DFT results

According to TASK on r2SCAN geometries, Ti-substituted beta-Ga2O3 (C2/m, Ga-site fraction 2.5%, dopant concentration 9.5×10²⁰ cm⁻³) (periodically repeated neutral dopants, site with 6 O neighbors, r2SCAN lattice constants of the pristine host, no SOC) (remark: not checked against measurements) has a mean energy of the second-lowest minority-spin Ti d level in the conduction band (above the valence band edge) of 6.80 eV, a bottom of the second-lowest minority-spin Ti d level in the conduction band (above the valence band edge) of 6.69 eV, a top of the second-lowest minority-spin Ti d level in the conduction band (above the valence band edge) of 6.96 eV, a filling of the second-lowest minority-spin Ti d level in the conduction band of 0.0 % and a share on Ti of the second-lowest minority-spin Ti d level in the conduction band of 60 %.